{"compound": "dissociative (e,2e) reaction of gas-phase ZrO(OH)2 leading to neutral Zr(OH)2 and the O⁺ ion", "method": "CCSD(T)//ωB97X-D3(BJ)", "remark": "not checked against measurements; a ground state's spin is unsure", "0 K thermochemical threshold energy [eV]": 21.10}
{"compound": "dissociative (e,2e) reaction of gas-phase ScCl2Br leading to neutral ScClBr and the Cl⁺ ion", "method": "r2SCAN-D4//ωB97X-D3(BJ)", "remark": "not checked against measurements", "0 K thermochemical threshold energy [eV]": 18.28}
{"compound": "gas-phase dissociative ionization e⁻ + ZrF4(OMe2) → ZrF4⁺ + Me2O + 2 e⁻", "method": "r2SCAN-D4//ωB97X-D3(BJ)", "remark": "not checked against measurements", "0 K thermochemical threshold energy [eV]": 14.30}
{"compound": "the gas-phase dissociative ionization e⁻ + Co(allyl)(CO)3 → Co(CO)3 + allyl⁺ + 2 e⁻", "method": "r2SCAN-D4//ωB97X-D3(BJ)", "remark": "not checked against measurements; the double hybrid and the other functionals disagree", "0 K thermochemical threshold energy [eV]": 10.70}
{"compound": "gas-phase dissociative ionization e⁻ + BMeCl → BMe + Cl⁺ + 2 e⁻", "method": "PBE0-D3(BJ)//ωB97X-D3(BJ)", "remark": "not checked against measurements", "0 K thermochemical threshold energy [eV]": 17.34}
{"compound": "gas-phase DEA reaction BHCl2 + e⁻ → BCl2 + H⁻", "method": "r2SCAN-D4//ωB97X-D3(BJ)", "remark": "not checked against measurements", "0 K thermochemical threshold energy [eV]": 3.53}
{"compound": "the gas-phase dissociative ionization e⁻ + GeMe2F → GeMeF⁺ + CH3 + 2 e⁻", "method": "r2SCAN-D4//ωB97X-D3(BJ)", "remark": "not checked against measurements", "0 K thermochemical threshold energy [eV]": 10.52}
{"compound": "reaction HfCl3I(g) + e⁻ → HfCl2I⁺(g) + Cl⁻(g) + e⁻", "method": "CCSD(T)//ωB97X-D3(BJ)", "remark": "not checked against measurements", "0 K thermochemical threshold energy [eV]": 9.28}
{"compound": "gas-phase dissociative ionization e⁻ + InMe3(PH3) → InMe3 + PH3⁺ + 2 e⁻", "method": "CCSD(T)//ωB97X-D3(BJ)", "remark": "not checked against measurements", "0 K thermochemical threshold energy [eV]": 10.11}
{"compound": "gas-phase ion-pair formation e⁻ + SnCl2(OtBu) → SnCl(OtBu)⁺ + Cl⁻ + e⁻", "method": "PBE0-D3(BJ)//ωB97X-D3(BJ)", "remark": "not checked against measurements", "0 K thermochemical threshold energy [eV]": 7.19}
{"compound": "the gas-phase dissociative ionization e⁻ + SiH3(dmp) → SiH2(dmp) + H⁺ + 2 e⁻", "system": "dmp: 3-dimethylaminopropyl", "method": "CCSD(T)//ωB97X-D3(BJ)", "remark": "not checked against measurements", "0 K thermochemical threshold energy [eV]": 17.45}
{"compound": "the gas-phase dissociative electron attachment e⁻ + SiH3(OSiMe3) → SiH3 + OSiMe3⁻", "method": "B2GP-PLYP-D3(BJ)//ωB97X-D3(BJ)", "remark": "not checked against measurements", "0 K thermochemical threshold energy [eV]": 2.59}